crystal & space group & case & method & remark & substitution energy [eV] \\
\hline
rhombohedral TiTaCN & R3m, no. 160 & Bi$_{\mathrm{Ti}}$ defect, 1 in every 13 substituted & DFT-r2SCAN & - & 8.94 \\
SrSi2 & P4332 & Al substituting for Si, 1 in 16 & DFT-r2SCAN & doubtful & 0.06 \\
Sc3GaN4 & Pm & Sb substituting for N (next to 5 Sc), 1 in 16 & vdW-DF-cx & doubtful: it includes the strain energy of another functional's geometry & 6.39 \\
Mo3CrN4 & P-3m1 & In substituting for Cr, 1 in 4 & DFT-PBE & doubtful & 3.89 \\
rhombohedral ordered Cd$_{0.5}$Zn$_{0.5}$Se & R3m, no. 160 & In$_{\mathrm{Cd}}$ defect, 1 in every 7 substituted & SevenNet-l3i5 (machine-learned potential) & - & -0.02 \\
perovskite barium stannate & - & Ti$_{\mathrm{Sn}}$ defect, 1 in every 8 substituted & PET-OMat-S (machine-learned potential) & - & -4.44 \\
rhombohedral TiNbCN & R3m, no. 160 & Hf$_{\mathrm{Ti}}$ defect, 1 in every 7 substituted & DFT-PBE & doubtful: it includes the strain energy of another functional's geometry & -0.07 \\
tetragonal MgGa$_{2}$GeN$_{4}$ & I-4, no. 82 & Zn$_{\mathrm{Ga}}$ defect (site 2 of 2), 1 in every 10 substituted & DFT-PBEsol & - & 2.44 \\